Calculated properties

Co2(CO)8 adsorbate on the (101) surface of α-cristobalite SiO2 with a single silanol coverage of 4.9 per nm², undissociated, 0.61 molecules/nm²
functional: r2SCAN+rVV10
E_def(surface): 0.05 eV
ΔE_def of the adsorbate: 0.03 eV
adsorbate-surface interaction energy relative to the deformed fragments: -0.77 eV
E_ads,nl (nonlocal dispersion part of the adsorption energy): -0.46 eV

1,2,4-triazole adsorbed on Si(100)-(2×1), with one Cl on each dimer atom, undissociated, 0.85 molecules/nm²
functional: r2SCAN+rVV10
E_def(surface): 0.00 eV
ΔE_def of the adsorbate: 0.00 eV
adsorbate-surface interaction energy relative to the deformed fragments: -0.28 eV
E_ads,nl (nonlocal dispersion part of the adsorption energy): -0.17 eV